Simulation summary

- Ti2TcSi6 (space group C222), (111) surface: DFT (r2SCAN) surface energy per unit area 1.9 J/m2
- cubic CsSrH3 (space group Pm-3m), (210) surface: DFT (r2SCAN) surface energy per unit area 0.4 J/m2